Calculations on ordered AuBr₀.₅I₀.₅ (P4₂cm) with TASK yield a theoretical smallest direct gap of 2.483 eV. Calculations on a two-dimensional crystal of ScOI (C2/m) (2 layers) with LDA (remark: doubtful) yield an electron effective mass m* of 1.13 m_0.